Calculated properties

We ran r2SCAN on Au5Os4 (I4/mmm) and found that its mean density of states in a window of roughly ±0.2 eV centred on EF is 0.781 states/eV per atom, its Hill shear modulus is 71.66 GPa, its Young's modulus (Voigt–Reuss–Hill average) is 194.2 GPa, its elastic constant C11 is 270.0 GPa, its elastic constant C12 is 178.0 GPa and its elastic constant C13 is 192.2 GPa. We ran HSE06 on C6CoCs2KN6 (Fm-3m) and found that its E_form is -0.19 eV/atom. When LiFeI4 (P2/m) (spins alternating (100) planes) is calculated with r2SCAN+rVV10, the volume per atom is 31.9 Å^3/atom. When MoTa2Ti (Immm) is calculated with PBEsol, the mean density of states in a window of roughly ±0.2 eV centred on EF is 1.129 states/eV per atom, the mean Fermi speed is 4.054 10⁵ m/s, the Hill shear modulus is 72.49 GPa, the Young's modulus (Voigt–Reuss–Hill average) is 193.2 GPa, the Poisson's ratio (Voigt–Reuss–Hill average) is 0.332 and the isotropic aggregate VP is 4.787 km s⁻¹.